DFT results

the reaction CH3NCCH* → CH2NCCH* + H* on Ru(10-11) by r2SCAN+rVV10//rev-vdW-DF2 (remark: the same calculation in rev-vdW-DF2 missed its lab check) → activation energy from the adsorbed reactant 0.73 eV
reaction MoCpN(CO)2* → MoN(CO)2* + (Cp)* on Mo(110) by RPBE//rev-vdW-DF2 (remark: only an estimate, as no saddle converged) → activation energy from the adsorbed reactant 2.57 eV
splitting of surface-bound Mo(NH)(OH)Cl₂ into surface-bound Mo(NH)(OH)Cl and one chlorine adatom on the (001) face of beta-Mo₂N terminated by molybdenum and nitrogen by r2SCAN+rVV10//rev-vdW-DF2 (remark: the same calculation in rev-vdW-DF2 missed its lab check; the program warned about an electronic state) → activation energy from the adsorbed reactant 0.74 eV
fluorine loss from adsorbed SiF₃ (SiF₃* → SiF₂* + F*) on the Si/Ti-terminated C54-TiSi₂(131) slab with bulk axes a < b < c by RPBE//rev-vdW-DF2 → activation energy from the adsorbed reactant 0.10 eV